| Crystal | Case | Theory | Remark | E_B(Zr 3d5/2) − E_B(substrate Zr 3d5/2) [eV] | Zr 3d5/2 XPS shift due to initial-state effects, measured from the substrate's own peak [eV] | Zr 3d5/2 final-state shift vs. the substrate line [eV] |
|---|---|---|---|---|---|---|
| surface-hydroxylated m-ZrO2(-111) (4.5 OH_br/nm²) | Zr atom (in C7H11NZr; bonded to N and 5 C, and to 3 O of the surface) of the adsorbed product of the step O-H* + O-Zr(C5H5)(NMe2)2* → (O)2Zr(C5H5)(NMe2)* + HNMe2 (earlier: ZrCp(NMe2)3 binds at O-H and loses NMe2 as HNMe2), surface coverage 0.75 nm⁻² | r2SCAN ΔSCF on r2SCAN+rVV10 geometries | its lab check passed, but had no case like this; the product may have lower forms; less sure for a transition metal in a compound | -0.53 | -0.45 | -0.08 |